First-principles data

A carbon-on-silicon antisite paired with carbon-site fluorine in 4H-silicon carbide (4H polytype, charge +2, spin 1/2, on the hexagonal site of Si and the quasi-cubic site of C, about Cs symmetry, nucleus: Si with 4 C at 1.89 to 1.97 Å, 3.16 Å from the atom with the most spin) was studied in DD-PBE0 on HSE06 geometries, where its net unpaired spin inside the atomic Voronoi polyhedron equals 0.035 electrons.
Within r2SCAN on HSE06 geometries, hafnium-site titanium paired with a missing oxygen atom in hafnium oxide (No. 29) (charge -2, spin 1, on the O site with 4 Hf at a mean 2.18 Å, about C1 symmetry, nucleus: Hf with 7 O at 2.05 to 2.23 Å, 3.5 Å from the atom with the most spin) (remark: the electron may be partly the host's own) is found to have a net unpaired spin inside the atomic Voronoi polyhedron of 0.005 electrons.